DFT results

Crystal	System	Theory	Remark	Result
α-cristobalite SiO2(101) surface with a single-silanol density of 4.9 nm⁻²	reaction O-Ru(EtCp)* + O3 → O-Ru(EtCpO3)* (oxidant's insertion; following O-H* + Ru(EtCp)(dmpd) → O-Ru(EtCp)* + Hdmpd; the grafted Ru is bonded to one O and one OH of the surface; dmpd = 2,4-dimethylpentadienyl), 1.63 nm² cell	transition-state theory on rev-vdW-DF2//r²SCAN+rVV10	not checked against measurements; a spin crossing wasn't calculated; its electronic state is in doubt; one determinant describes ozone poorly; the surface has already gained unpaired spins	log10 of the rate constant of crossing the barrier in s⁻¹ (from the adsorbed state, 100 °C) 2.1; log10 of the rate constant of crossing the barrier in s⁻¹ (from the adsorbed state, 200 °C) 4.4; log10 of the rate constant of crossing the barrier in s⁻¹ (from the adsorbed state, 300 °C) 6.0; log10 of the rate constant of crossing the barrier in s⁻¹ (from the adsorbed state, 400 °C) 7.0
otherwise clean Si0.5Ge0.5(001)-2×1, strained to the lattice of Si (−2.0%)	reaction SiH2Cl* → SiH2* + Cl* (decomposition of an adsorbed fragment; the group's Cl moves to a surface Si atom that is three or more bonds from its site, and its Si atom bonds to a surface Ge atom that is two bonds from its site) at the two atoms of one dimer (Si-SiH2Cl and Si-Cl), 2.36 nm² cell	transition-state theory on HSE06-D3(BJ)//r²SCAN+rVV10	r2SCAN+rVV10 missed its lab check on barriers; a state with two lone dangling bonds may have a lower, spin-polarized form; one random arrangement of the alloy; the reference surface relaxed to a lower form	log10 of the rate constant of crossing the barrier in s⁻¹ (400 °C) 5.3; log10 of the rate constant of crossing the barrier in s⁻¹ (600 °C) 6.9; log10 of the rate constant of crossing the barrier in s⁻¹ (800 °C) 7.8; log10 of the rate constant of crossing the barrier in s⁻¹ (1000 °C) 8.5